First-principles data

a-Ti0.45Nb0.4Sc0.1Zr0.05O2.15 was studied in r2SCAN+rVV10 (remark: a learned potential made the glass; this method failed its lab check; its conductivities tend to be low), where its thermal conductivity (Allen-Feldman, 300 K) equals 0.977 W/(m K) and its thermal diffusivity D at T = 300 K equals 0.402 mm²/s.
a-Ta0.38Al0.31Hf0.31O2.035 was studied in r2SCAN+rVV10 (remark: a learned potential made the glass; this method failed its lab check; its conductivities tend to be low), where its thermal conductivity (Allen-Feldman, 300 K) equals 0.740 W/(m K) and its thermal diffusivity D at T = 300 K equals 0.317 mm²/s.
Within r2SCAN+rVV10, a-La0.37Sc0.24Ti0.23Zr0.16O1.695 (remark: a learned potential made the glass; this method failed its lab check; its conductivities tend to be low) is found to have a thermal conductivity (Allen-Feldman, 300 K) of 0.859 W/(m K) and a thermal diffusivity D at T = 300 K of 0.362 mm²/s.
a-Hf0.71Ta0.12Al0.1Zr0.07O2.01 was studied in r2SCAN+rVV10 (remark: a learned potential made the glass; this method failed its lab check; its conductivities tend to be low), where its thermal conductivity (Allen-Feldman, 300 K) equals 0.826 W/(m K) and its thermal diffusivity D at T = 300 K equals 0.328 mm²/s.
a-As28S40Sb32 was studied in r2SCAN+rVV10 (remark: a learned potential made the glass; this method failed its lab check; its conductivities tend to be low), where its thermal conductivity (Allen-Feldman, 300 K) equals 0.172 W/(m K) and its thermal diffusivity D at T = 300 K equals 0.122 mm²/s.
Within r2SCAN+rVV10, a-Ti0.84Te0.16O2 (remark: a learned potential made the glass; this method failed its lab check; its conductivities tend to be low) is found to have a thermal conductivity (Allen-Feldman, 300 K) of 1.02 W/(m K) and a thermal diffusivity D at T = 300 K of 0.410 mm²/s.
Within r2SCAN+rVV10, amorphous Si66Al34 oxynitride with 65% N (remark: a learned potential made the glass; this method failed its lab check; its conductivities tend to be low) is found to have a thermal conductivity (Allen-Feldman, 300 K) of 1.34 W/(m K) and a thermal diffusivity D at T = 300 K of 0.620 mm²/s.
a-As39Sb24Se37 was studied in r2SCAN+rVV10 (remark: a learned potential made the glass; this method failed its lab check; its conductivities tend to be low), where its thermal conductivity (Allen-Feldman, 300 K) equals 0.160 W/(m K) and its thermal diffusivity D at T = 300 K equals 0.115 mm²/s.